At the ωB97M-V//ωB97X-D3(BJ) level, the gas-phase ligand exchange In(CH3)3 + Si2H6 → InH(CH3)2 + CH3SiH2SiH3 shows an Eckart tunneling correction factor for the highest transition state at 100 °C of 1.1, an Eckart tunneling correction factor for the highest transition state at 200 °C of 1.1, an Eckart tunneling correction factor for the highest transition state at 300 °C of 1 and an Eckart tunneling correction factor for the highest transition state at 400 °C of 1.

At the ωB97M-V//ωB97X-D3(BJ) level, the gas-phase abstraction Co(tmeda)Cl2 + SiH3 → Co(tmeda)Cl + SiH3Cl (tmeda: tetramethylethylenediamine) shows an Eckart tunneling correction factor for the highest transition state at 100 °C of 1, an Eckart tunneling correction factor for the highest transition state at 200 °C of 1, an Eckart tunneling correction factor for the highest transition state at 300 °C of 1 and an Eckart tunneling correction factor for the highest transition state at 400 °C of 1.

According to ωB97M-V//ωB97X-D3(BJ), the gas-phase ligand exchange Ir(MeCp)(cod) + Al(CH3)3 → Ir(CH3)(cod) + Al(MeCp)(CH3)2 (cod: 1,5-cyclooctadiene) has an Eckart tunneling correction factor for the highest transition state at 100 °C of 1, an Eckart tunneling correction factor for the highest transition state at 200 °C of 1, an Eckart tunneling correction factor for the highest transition state at 300 °C of 1 and an Eckart tunneling correction factor for the highest transition state at 400 °C of 1.

According to ωB97M-V//ωB97X-D3(BJ), the gas-phase ligand exchange Ru(C2H5)Cp(CO)2 + AlI3 → RuCpI(CO)2 + Al(C2H5)I2 has an Eckart tunneling correction factor for the highest transition state at 100 °C of 1, an Eckart tunneling correction factor for the highest transition state at 200 °C of 1, an Eckart tunneling correction factor for the highest transition state at 300 °C of 1 and an Eckart tunneling correction factor for the highest transition state at 400 °C of 1.

According to ωB97M-V//ωB97X-D3(BJ), the gas-phase reaction Ru(tmm)(CO)2 + Si(OOH)(OSiH3)3 → RuH(OOSi(OSiH3)3)(tmm)(CO)2 (second reactant: a molecular model of a hydroperoxide; surface modeled: silica; tmm: trimethylenemethane) has an Eckart tunneling correction factor for the highest transition state at 100 °C of 1.9, an Eckart tunneling correction factor for the highest transition state at 200 °C of 1.5, an Eckart tunneling correction factor for the highest transition state at 300 °C of 1.3 and an Eckart tunneling correction factor for the highest transition state at 400 °C of 1.2.

According to ωB97M-V//ωB97X-D3(BJ), the gas-phase ligand exchange GeH4 + Zn(C2H5)2 → GeH3CH2CH3 + ZnH(C2H5) has an Eckart tunneling correction factor for the highest transition state at 100 °C of 1.1, an Eckart tunneling correction factor for the highest transition state at 200 °C of 1.1, an Eckart tunneling correction factor for the highest transition state at 300 °C of 1 and an Eckart tunneling correction factor for the highest transition state at 400 °C of 1.

According to ωB97M-V//ωB97X-D3(BJ), the gas-phase ligand exchange Cu(iPr-amd) + Al(CH3)3 → Cu(CH3) + Al(iPr-amd)(CH3)2 (iPr-amd: N,N'-diisopropylacetamidinate) has an Eckart tunneling correction factor for the highest transition state at 100 °C of 1, an Eckart tunneling correction factor for the highest transition state at 200 °C of 1, an Eckart tunneling correction factor for the highest transition state at 300 °C of 1 and an Eckart tunneling correction factor for the highest transition state at 400 °C of 1.

According to ωB97M-V//ωB97X-D3(BJ), the gas-phase silylation GeCl4 + SiHCl3 → GeCl3SiCl3 + HCl has an Eckart tunneling correction factor for the highest transition state at 100 °C of 2.9, an Eckart tunneling correction factor for the highest transition state at 200 °C of 1.8, an Eckart tunneling correction factor for the highest transition state at 300 °C of 1.5 and an Eckart tunneling correction factor for the highest transition state at 400 °C of 1.3.